Compound & Space group & Method & G [GPa] & Tensile modulus [GPa] \\
\hline
TaGa & Cmcm & r2SCAN+rVV10 & 82 & 214 \\
lithium metasilicate & Cmc2$_{1}$ & r2SCAN+rVV10 & 55 & 137 \\
NaBa$_{3}$SbO$_{6}$ & R$\bar{3}$c & r2SCAN & 44 & 113 \\
RbTiSe$_{2}$ & C2/c & r2SCAN+rVV10 & 9 & 23 \\
Tc$_{5}$Si$_{3}$ & I4/mcm & PBEsol & 107 & 284 \\
lithium oxychloride & Pm$\bar{3}$m & r2SCAN & 44 & 104 \\
Y$_{3}$O$_{4}$Cl & Cmcm & r2SCAN & 32 & 87 \\
Li$_{4}$MnW$_{3}$O$_{12}$ & P1 & r2SCAN+U & 59 & 149 \\
NaTaWO$_{6}$ & Imma & r2SCAN & 95 & 228 \\
Nb$_{48}$FeSi$_{15}$ & P1 & r2SCAN & 75 & 199 \\
MnGaGe & Immm & r2SCAN & 44 & 110 \\
BaCa2O3 & P-3m1 & r2SCAN & 58 & 146 \\